Formula  Symmetry  System  Theory  Remark  ΔHf [eV atom⁻¹]
MgLa4Ga  P4/mmm  -  DFT (PBEsol)  -  -0.20
Cu2ZnIn2Se5  Cm  -  r2SCAN+D3(BJ)-ATM  -  -0.59
BiSbSTeSe  Cm  -  r2SCAN+D3(BJ)  -  -0.32
Sr₃V₂O₈ (strontium orthovanadate)  R-3m  -  HSE06 hybrid DFT  -  -2.96
Ti₆NiAs₂  P-62m  -  HSE06 hybrid DFT  -  -0.75
V₄InGa  C2/m  -  optB88-vdW  -  -0.02
RuPdNi₂Ge₂  P4mm  -  DFT (PBEsol)  -  -0.34
PtCuAl₂  I-4m2  -  MS-PBEl  -  -0.68
defect chalcopyrite mercury indium selenide  -  -  DFT-LDA  -  -0.42
Be₂Zn₂TeSe₃  Pm  -  DFT (PBEsol)  -  -0.60
LaScTe  P4/nmm  -  r2SCAN meta-GGA  -  -1.10
NbMo₂Al₉  Fmmm  -  PET-OMAD-S (machine-learned potential)  -  -0.32
AgHg₂BSe₃S  Pmn2₁  -  HSE06 hybrid DFT  -  -0.26
Zn₂CdHgS₃Se  Pm  -  HSE06 hybrid DFT  -  -0.72
Ag₃Sb₁₁  Cm  -  TM  -  0.19
Ga₂SiTe  I-42d  -  TM  -  -0.09
TaNbN₂  P-62m  -  HSE06 hybrid DFT  doubtful: it includes the strain energy of another functional's geometry  -1.29
GaBi3Se3Te3  Pm  -  rVV10  -  -0.26
Zr₂As  I4/mmm  -  PET-OMat-S (machine-learned potential)  -  -0.89
Sn3S4Se2  P3m1  -  DFT-LDA  doubtful: it includes the strain energy of another functional's geometry  -0.44
Cu₂CdSiS₂TeSe  P1  -  MS2  doubtful: it includes the strain energy of another functional's geometry  -0.33
Li2HgGeS2Se2  C2  -  DFT (PBEsol)  -  -0.70
Hf₄N₂AsTe  P-6m2  -  SevenNet-l3i5 (machine-learned potential)  -  -1.22
Ba₂SrIn₄O₉  R32  -  r2SCAN meta-GGA  -  -2.22
Cu₄SnSiS₆  Cm  -  HSE06 hybrid DFT  -  -0.50
MAX-phase Mo₂GaC  -  -  rev-vdW-DF2  -  -0.17
KRbI₂O₆  Pm  -  r2SCAN+rVV10  -  -1.14
HfS₂Cl₂  P-1  -  rVV10  -  -1.54
VMoP2  Pmc21  2 + 2 superlattice  HSE06 hybrid DFT  doubtful: it includes the strain energy of another functional's geometry  -0.85
CaNiSi2  P63/mmc  -  HSE06 hybrid DFT  doubtful: it includes the strain energy of another functional's geometry  -0.57
CaZn₃O₄  R-3m  -  DFT (PBEsol)  -  -1.76
CaPt₃B  P4mm  -  BEEF-vdW  -  -0.69